compound; method; remark; enthalpic barrier at 298 K from infinitely separated reactants along the singlet reaction path [kJ/mol]
gas-phase NH3 activation by Ru(CH2CHCH2)2 through oxidative addition to yield RuH(CH2CHCH2)2(NH2); r2SCAN-D4//ωB97X-D3(BJ); the same calculation in ωB97M-V missed its lab check on activation energies; -8.5